When C14H8AuAs6O2 in P-1 (at 3 GPa) is calculated with rVV10, the density is 3.629 g/cm³, the mean distance to the nearest neighbour is 1.357 Å and the mean distance from the As site to its first shell of neighbours is 1.815 Å. When Sr3TiFe2O9 in P4/mmm is calculated with PBEsol, the volume is 11.2 Å³ per atom.